{"formula": "Ga3Bi5", "sg": "No. 12", "xc": "r2SCAN+rVV10", "density [g/cm³]": 8.87, "energy above competing phases [meV/atom]": 15, "cohesive energy [eV/atom]": 2.71, "states at Fermi level [per eV per atom]": 0.18}
{"formula": "KNaHgGe", "sg": "No. 11", "xc": "r2SCAN+rVV10", "density [g/cm³]": 4.82, "energy above competing phases [meV/atom]": 70, "cohesive energy [eV/atom]": 1.91, "states at Fermi level [per eV per atom]": 0.05}
{"formula": "La2ScNiPt2C4", "sg": "No. 25", "xc": "DFT (r2SCAN)", "density [g/cm³]": 8.34, "energy above competing phases [meV/atom]": 131, "cohesive energy [eV/atom]": 6.37, "states at Fermi level [per eV per atom]": 0.38}
{"formula": "iron digermanide", "sg": "No. 123", "xc": "DFT (r2SCAN)", "density [g/cm³]": 7.28, "energy above competing phases [meV/atom]": 179, "cohesive energy [eV/atom]": 4.00, "states at Fermi level [per eV per atom]": 0.33, "measured": "FeGe2 (tetragonal, I4/mcm): density = 7.7 g/cm³"}
{"formula": "LaAuS", "sg": "No. 62", "xc": "r2SCAN+rVV10", "density [g/cm³]": 8.00, "energy above competing phases [meV/atom]": 184, "cohesive energy [eV/atom]": 5.27}
{"formula": "Ga5Ge3", "sg": "No. 2", "xc": "DFT (r2SCAN)", "density [g/cm³]": 5.64, "energy above competing phases [meV/atom]": 48, "cohesive energy [eV/atom]": 3.18, "states at Fermi level [per eV per atom]": 0.16}
{"formula": "Sc2TaS5", "sg": "No. 2", "xc": "r2SCAN+rVV10", "density [g/cm³]": 4.27, "energy above competing phases [meV/atom]": 37}
{"formula": "Co4Ni8Zn3Ga", "sg": "No. 123", "xc": "DFT (r2SCAN)", "density [g/cm³]": 9.04, "energy above competing phases [meV/atom]": 92, "cohesive energy [eV/atom]": 4.04, "states at Fermi level [per eV per atom]": 0.45}
{"formula": "In2NbO3", "sg": "No. 63", "xc": "DFT (r2SCAN)", "density [g/cm³]": 5.74, "energy above competing phases [meV/atom]": 189, "cohesive energy [eV/atom]": 5.06, "states at Fermi level [per eV per atom]": 0.31}
{"formula": "GeAs2Se5", "sg": "No. 123", "xc": "r2SCAN+rVV10", "density [g/cm³]": 5.95, "energy above competing phases [meV/atom]": 290, "cohesive energy [eV/atom]": 2.87, "states at Fermi level [per eV per atom]": 0.49}
{"formula": "Ni2HfO4", "sg": "No. 13", "xc": "r2SCAN+U", "density [g/cm³]": 8.06, "energy above competing phases [meV/atom]": 34}
{"formula": "Ba3HfO5", "sg": "No. 129", "xc": "DFT (r2SCAN)", "density [g/cm³]": 6.89, "energy above competing phases [meV/atom]": 11, "cohesive energy [eV/atom]": 6.23}
{"formula": "Zr3NbFe8", "sg": "No. 115", "xc": "r2SCAN+rVV10", "density [g/cm³]": 7.79, "energy above competing phases [meV/atom]": 14, "cohesive energy [eV/atom]": 5.49, "states at Fermi level [per eV per atom]": 0.68}
{"formula": "Lu2CdS4", "sg": "I-42d", "xc": "DFT (r2SCAN)", "density [g/cm³]": 6.08, "energy above competing phases [meV/atom]": 75, "cohesive energy [eV/atom]": 4.92, "measured": "Lu2CdS4 (spinel, Fd-3m): density = 5.91 g/cm³ (calculated from lattice parameters)"}
{"formula": "Ni2ZrO4", "sg": "Pc", "xc": "r2SCAN+U", "density [g/cm³]": 6.20, "energy above competing phases [meV/atom]": 64}
{"formula": "Hf3S5", "sg": "R-3m", "xc": "r2SCAN+rVV10", "density [g/cm³]": 6.98, "energy above competing phases [meV/atom]": 131, "cohesive energy [eV/atom]": 6.10, "states at Fermi level [per eV per atom]": 0.39}
{"formula": "Zn2HfGeO6", "sg": "No. 146", "xc": "DFT (r2SCAN)", "density [g/cm³]": 7.45, "energy above competing phases [meV/atom]": 112, "cohesive energy [eV/atom]": 5.28}
{"formula": "LaAuRuO4", "sg": "No. 26", "xc": "DFT (r2SCAN)", "density [g/cm³]": 8.64, "energy above competing phases [meV/atom]": 41, "cohesive energy [eV/atom]": 5.48, "states at Fermi level [per eV per atom]": 0.05}
{"formula": "B2TeS2", "sg": "No. 10", "xc": "r2SCAN+rVV10", "density [g/cm³]": 3.95, "energy above competing phases [meV/atom]": 27, "cohesive energy [eV/atom]": 4.62, "states at Fermi level [per eV per atom]": 0.10}
{"formula": "La2SiO4", "sg": "No. 6", "xc": "DFT (r2SCAN)", "density [g/cm³]": 5.59, "energy above competing phases [meV/atom]": 117, "cohesive energy [eV/atom]": 6.69}
{"formula": "Fe2PdSb6", "sg": "Pnnm", "xc": "r2SCAN+rVV10", "density [g/cm³]": 8.26, "energy above competing phases [meV/atom]": 30, "cohesive energy [eV/atom]": 3.55, "states at Fermi level [per eV per atom]": 0.15}
{"formula": "Bi2PtO6", "sg": "Pna21", "xc": "r2SCAN+rVV10", "density [g/cm³]": 9.85, "energy above competing phases [meV/atom]": 63, "cohesive energy [eV/atom]": 4.14}
{"formula": "FeReF7", "sg": "No. 20", "xc": "r2SCAN+U+rVV10", "density [g/cm³]": 5.56, "energy above competing phases [meV/atom]": 35, "states at Fermi level [per eV per atom]": 0.32}
{"formula": "MoCuSi2", "sg": "No. 12", "xc": "DFT (r2SCAN)", "density [g/cm³]": 6.93, "energy above competing phases [meV/atom]": 33, "cohesive energy [eV/atom]": 5.04, "states at Fermi level [per eV per atom]": 0.16}